| Compound | Symmetry | Case | Method | Density of states N(E) averaged over approximately E<sub>F</sub> ± 0.4 eV [states/eV per atom] |
|---|---|---|---|---|
| tetragonal LaScAl<sub>2</sub> | P4/mmm, #123 | Zn<sub>Al</sub> defect, with 12.5% zinc | r²SCAN | 0.567 |